{"compound": "yttrium tantalate", "space_group": "#36", "system": "+3% [001] uniaxial strain", "method": "DFT (PBEsol)", "remark": "doubtful", "hole effective mass (harmonic mean over directions) [m_e]": 2.891}
{"compound": "HfV₃Mo₂Ge₄", "space_group": "#38", "method": "PET-OMat-S (machine-learned potential)", "arithmetic mean of the Voigt and Reuss shear moduli [GPa]": 72.86, "Young's modulus E in the Hill approximation [GPa]": 190.5, "ν_VRH": 0.307, "longitudinal sound velocity vl (polycrystalline) [km s⁻¹]": 5.470, "polycrystalline shear wave velocity [km s⁻¹]": 2.886, "Debye temperature from elastic constants [K]": 385.7}
{"compound": "Sc₃TiPd₄", "space_group": "#139", "system": "under biaxial strain of +2% in the (001) plane, other dimensions fixed", "method": "rMS-RPBEl", "density of states within about 0.2 eV of the Fermi energy [states/eV per atom]": 0.837}
{"compound": "IrSi", "space_group": "P21/c", "system": "+2.4% biaxial strain in the (001) plane, other dimensions held", "method": "r2SCAN meta-GGA", "nearest-neighbor distance averaged over all atoms [angstrom]": 2.411, "shortest center-to-vertex distance in the Ir coordination polyhedron [angstrom]": 2.411, "first-shell Ir bond distance (max.) [angstrom]": 2.808}